DFT results

Within r²SCAN with spin–orbit coupling, C₁₂H₁₉N₃O₅ [C2, #5] is found to have an Eg (r2SCAN+SOC) of 3.93 eV.
Within r2SCAN meta-GGA, AuNi₂Sc₅ [I4/mcm, #140] is found to have an avg. Bader vol. (Sc) of 13.0 Å3, an avg. Bader vol. (Ni) of 24.9 Å3 and an avg. Bader vol. (Au) of 36.6 Å3.